With DFT-r2SCAN, we obtain for the Rh-Cu compound RhCu in P-6m2, no. 187 (remark: doubtful) a density of states within about 0.2 eV of the Fermi energy of 1.024 states/eV per atom, a DOS spin polarization near E_F of -49.72 % and a max. atomic spin moment m_s of 0.573 μ_B.
Calculations on ordered Ta0.5Nb0.5C in R-3m, no. 166 (+1.2% (0001) biaxial strain) with DFT-PBEsol yield a density of states within about 0.2 eV of the Fermi energy of 0.338 states/eV per atom, a mean carrier speed at the Fermi energy of 7.394 10⁵ m/s, an elastic strain energy of 5.849 meV/atom and an avg. in-plane stress (+ = tension) of 7.182 GPa.
With DFT-PBEsol, we obtain for a free-standing 2D crystal of iridium ruthenium chloride IrRuCl6 a density of states within about 0.2 eV of the Fermi energy of 0.869 states/eV per atom, a DOS spin polarization near E_F of -92.25 % and a max. atomic spin moment m_s of 0.639 μ_B.
With DFT-PBEsol, we obtain for the Ru-Ni compound Ru2Ni in P4/nmm, no. 129 (-1% (100) biaxial strain) a density of states within about 0.2 eV of the Fermi energy of 1.243 states/eV per atom, an elastic strain energy of 4.891 meV/atom and an avg. in-plane stress (+ = tension) of -6.057 GPa.
With DFT (LDA), we obtain for Ru2P in Fm-3m a bulk modulus B of 282 GPa.
Calculations on NiAg in Pm-3m with SevenNet-l3i5 (machine-learned potential) (remark: without LO-TO splitting) yield an ω_max(Γ) of 220 1/cm.
With LAK, we obtain for the potassium mercury bromide KHgBr3 in R3c, no. 161 a m_e* of 0.33 m_0.
Calculations on the mercury tin selenide HgSnSe3 in P3m1, no. 156 (uniaxially strained by +3.6% along [11-20]) with PBE+D3(BJ) yield a lattice parameter along the a axis of 3.990 Å, a unit-cell edge length c of 9.056 Å, a mass density of 7.242 g/cm3, an avg. NN distance r_NN of 2.710 Å, a shortest Sn–neighbor distance in the first coordination shell of 2.727 Å and a maximum first-shell Sn–neighbour separation r_max of 2.869 Å.
With PW91, we obtain for CdMnTe2 in Cm (+1.5% uniaxial strain along [010]) a max. atomic spin moment m_s of 4.090 μ_B.
Calculations on ordered Ta0.25Nb0.75P in Pmmm, no. 47 with rSCAN yield a volume per atom of 16.1 Å³/atom.
Calculations on the Mn-Zn compound MnZn in Pm-3m, no. 221 with RPBE yield a density of states within about 0.2 eV of the Fermi energy of 0.766 states/eV per atom, a mean carrier speed at the Fermi energy of 3.813 10⁵ m/s, a DOS spin polarization near E_F of -49.80 % and a max. atomic spin moment m_s of 3.552 μ_B. When Mn0.50Zn0.50 (alloy, β1, CsCl type, Pm-3m) is measured, the ordered moment is 3.4 μB (for Mn, canted, total Mn moment, neutron diffraction).
Calculations on hexagonal CuSe with DFT-r2SCAN yield a ΔE_f of -0.19 eV/atom. Experiment gives it a formation enthalpy of -39.5 kJ/mol, or -0.205 eV/atom (298 K).
Calculations on the magnesium copper oxide MgCuO2 in P3m1, no. 156 with MACE-MPA-0 (machine-learned potential) (remark: without LO-TO splitting) yield an ω_max(Γ) of 541 1/cm.
With WC, we obtain for L10 TiGa (+2.4% biaxial (001) strain at constant perpendicular cell length) a density of states within about 0.2 eV of the Fermi energy of 0.734 states/eV per atom and a mean carrier speed at the Fermi energy of 4.122 10⁵ m/s.
With PBE+D3(BJ), we obtain for ordered RuBr1.5I1.5 in Amm2, no. 38 a density of states within about 0.2 eV of the Fermi energy of 0.770 states/eV per atom.
With DFT-PBE, we obtain for fluorite-type CrH2 (remark: not the ground state) a ν_VRH of 0.252, a longitudinal wave speed c_L in a polycrystal of 7.631 km/s, a v_t (polycrystal) of 4.396 km/s and a Θ_D (elastic) of 810.2 K.
Calculations on ordered Sn0.5Ge0.5Se0.75Te0.25 in Pm, no. 6 (uniaxially strained by -0.8% along [010]) with GLLB-SC yield a direction-averaged hole mass m_h (harmonic mean) of 0.270 m_0.
Calculations on the Fe-Co compound FeCo3 in Cmmm, no. 65 with SCAN yield a volume per atom of 11.0 Å³/atom.
Calculations on Y3In2Al2GaN8 in Cm, no. 8 with DFT (LDA) yield a m_e* of 0.48 m_0.
Calculations on the Mo-Ag compound Mo4Ag in Fmmm, no. 69 with PET-MAD-S 1.6 (machine-learned potential) yield a volume per atom of 16.1 Å³/atom.
With DFT-PBEsol, we obtain for the Y-Mn-Ga compound YMnGa in P4/nmm, no. 129 a magnetic moment per atom of 0.78 μ_B/atom.
Calculations on the sodium lithium niobium oxide Na2LiNbO4 in P-6m2, no. 187 with SevenNet-l3i5 (machine-learned potential) yield a lowest q = 0 optical phonon frequency ν_opt (minus sign if imaginary) of -94.50 1/cm.
With WC, we obtain for KLiTe in P4/nmm (+3% biaxial strain in the (001) plane, other dimensions held) a m_e* of 0.24 m_0.
Calculations on InHgB2C2 in P-3m1, no. 164 with rVV10 yield a volume per atom of 13.3 Å³/atom.